At the rev-vdW-DF2 level, an ordered monolayer of the carboxylic acid C8H8O2 (R-COOH → RCOO* + H*, R = benzyl, H* on a surface anion) on anatase-type TiO2 with a clean exposed (101) plane (molecular coverage 2.58 nm⁻², 1 per periodic cell) (remark: this kind of calculation missed its lab check; such tilts were far too large) shows a chain tilt with respect to the substrate normal of 74 degrees.
According to rev-vdW-DF2, an ordered monolayer of the phosphonic acid C10H6F17O3P (R-PO(OH)2 → RPO3H* + ½ H2, R = 1H,1H,2H,2H-perfluorodecyl) on bare (110)-oriented RuAl surface (molecular coverage 2.66 nm⁻², 1 per periodic cell) (remark: this kind of calculation missed its lab check; r2SCAN+rVV10's magnetism here may be an artefact; such tilts were far too large) has a chain tilt with respect to the substrate normal of 47 degrees.
At the rev-vdW-DF2 level, an ordered monolayer of the sulfonic acid C6H6O3S (R-SO3H → RSO3* + ½ H2, R = phenyl) on pristine Co(0001) (molecular coverage 3.17 nm⁻², 1 per periodic cell) (remark: this kind of calculation missed its lab check; such tilts were far too large) shows a chain tilt with respect to the substrate normal of 64 degrees.
At the rev-vdW-DF2 level, an ordered monolayer of the thiol C18H38S (R-SH → RS* + ½ H2, R = octadecyl) on pristine Ta(110) (molecular coverage 4.35 nm⁻², 1 per periodic cell) (remark: this kind of calculation missed its lab check; such tilts were far too large) shows a chain tilt with respect to the substrate normal of 37 degrees.
According to rev-vdW-DF2, an ordered monolayer of the alcohol C4H10O (R-OH → RO* + ½ H2, R = butyl) on bare TiN(100) (3.74 molecules per nm², 1 per cell) (remark: this kind of calculation missed its lab check; such tilts were far too large) has a chain tilt with respect to the substrate normal of 65 degrees.
At the rev-vdW-DF2 level, an ordered monolayer of the thiol C6H6S (R-SH → RS* + H*, R = phenyl, H* on a surface anion) on adsorbate-free β-phase Ga2O3(010) (molecular coverage 1.46 nm⁻², 1 per periodic cell) (remark: this kind of calculation missed its lab check; such tilts were far too large) shows a chain tilt with respect to the substrate normal of 57 degrees.
According to rev-vdW-DF2, an ordered monolayer of the amine C4H11N (R-NH2 → RNH2*, R = butyl) on uncovered (110) surface of SnO2 with the rutile structure (molecular coverage 2.33 nm⁻², 1 per periodic cell) (remark: this kind of calculation missed its lab check; sensitive to the slab's thickness; such tilts were far too large) has a chain tilt with respect to the substrate normal of 63 degrees.
At the rev-vdW-DF2 level, an ordered monolayer of the carboxylic acid C7H6O2 (R-COOH → RCOO* + ½ H2, R = phenyl) on pristine Au(111) (molecular coverage 3.43 nm⁻², 1 per periodic cell) (remark: this kind of calculation missed its lab check; such tilts were far too large; without the herringbone reconstruction) shows a chain tilt with respect to the substrate normal of 8 degrees.